| Compound | Space group | Functional | Net moment [μB/atom] |
|---|---|---|---|
| BaFe2Si2O7 | P21/c | r²SCAN+U | 0.00 |
| rhombohedral Cl1 H1 Pu1 | R-3m, #166 | r²SCAN+rVV10 | 0.00 |
| tetragonal Ba1 Sc1 Si1 | P4/nmm, #129 | DFT-r2SCAN | 0.26 |
| orthorhombic nickel(III) phosphate (NiPO4) | Pna21, #33 | r²SCAN+U | 0.00 |